At the r2SCAN on r2SCAN+rVV10 geometries level, a surface Hf atom (bonded to 5 O, and to C of the adsorbate; 0.8 Å below the adsorbate-free surface's top heavy atom) beside intact adsorbed SiMe4 on clean monoclinic HfO$_2$(001) surface (coverage 0.95 per nm²) (remark: the surface is metastable, as it has a lower form) shows a ground-state QTAIM charge of Hf of 2.59 e and a Bader charge of Hf with the core hole (hole charge included) of 2.70 e.